C$_{14}$H$_{16}$S$_{4}$ [P$\bar{1}$] was studied in r²SCAN+rVV10 shifted to the HSE06 gap, where its photon energy hν at the 1 per micron onset of direct absorption equals 3.20 eV, its computed absorption threshold measured from the band-gap energy equals 0.12 eV, its photon energy hν at the 10 per micron onset of direct absorption equals 3.45 eV, its direct absorption coefficient at 589 nm equals 0.00 per μm and its ideal solar conversion efficiency of a 0.5 micron thick PV cell without phonon-assisted absorption equals 2.8 %.
MnCu14Ge [Amm2] was studied in DFT-r2SCAN, where its computed energy band gap equals 0.00 eV.
Within DFT-r2SCAN, Zr$_{4}$SiTe$_{2}$ [I4/mcm] is found to have a V/N of 22.4 Å³ per atom.
Within DFT-r2SCAN, Rb$_{2}$TiTeO$_{6}$ [R3] is found to have an effective mass of conduction electrons within the a–b plane of 0.66 m₀.
Ag$_{4}$Mo$_{2}$O$_{9}$ [P$\bar{1}$] was studied in DFT-r2SCAN, where its DOS(E$_{F}$) equals 0.30 per eV per atom.
CaY2Rh9 [R-3m] was studied in DFT-r2SCAN, where its orbital-resolved DOS at E$_{F}$ for Ca 3d (eV⁻¹ per Ca atom) equals 0.21, its orbital-resolved DOS at E$_{F}$ for Y 4d (eV⁻¹ per Y atom) equals 0.23 and its orbital-resolved DOS at E$_{F}$ for Rh 4d (eV⁻¹ per Rh atom) equals 1.12.
Nb7Mn6 [R-3m] was studied in DFT-r2SCAN, where its normalized volume derivative of the magnetic moment, (V/M)(dM/dV) equals 2.01 and its bulk modulus equals 133 GPa.
Within DFT-r2SCAN, Ti$_{4}$Nb$_{4}$Mo$_{3}$ [C2/m] is found to have a V/N of 16.9 Å³ per atom.
Within DFT-r2SCAN, FeNiRh4Al2 [P4/mmm] is found to have a V/N of 13.1 Å³ per atom.
Within DFT-r2SCAN, Ir$_{2}$VGa [P4/mmm] is found to have a magnitude of the V spin magnetic moment with spin-orbit coupling of 0.68 Bohr magnetons.
Na$_{2}$CaLaF$_{8}$ [Pmmm] was studied in DFT-r2SCAN, where its magnetisation μ$_{0M}$ equals 0.069 T and its Fermi-level spin polarization equals -99 %.
Na2Mn2CrO6 [C2] was studied in DFT-HSE06, where its computed direct gap E$_{g}$^dir equals 3.06 eV.